First-principles data

Crystal & Symmetry & Case & Theory & Result \\
\hline
boron nitride & F-43m & struck N lattice atom, single 97.2 eV recoil event, 4 B nearest neighbours, 184-atom supercell at 0 K, initial velocity ~3° from [-1-1-1] and 3° from the vector to one of those neighbours, aimed to miss the B atom 1.6 Å ahead by 0.1 Å & r²SCAN molecular dynamics & excess potential energy over the defect-free crystal at t = 25.89 fs 56.26 eV; excess potential energy over the defect-free crystal at t = 38.9 fs 65.45 eV; excess potential energy over the defect-free crystal at t = 58.43 fs 56.24 eV; excess potential energy over the defect-free crystal at t = 86.86 fs 47.39 eV; excess potential energy over the defect-free crystal at t = 129.97 fs 42.76 eV; excess potential energy over the defect-free crystal at t = 196.2 fs 34.14 eV \\
aluminum nitride & P6$_3$mc & struck Al lattice atom, wurtzite lattice, 4 N nearest neighbours, simulation cell of 192 atoms at 0 K, initial velocity at roughly 3° to [000-1] and 69° to the direction towards a bonded neighbour, along a line passing 0.2 Å from the N atom 3.1 Å in front, a single 106 eV recoil event & r²SCAN molecular dynamics & excess potential energy over the defect-free crystal at t = 405.61 fs 26.79 eV \\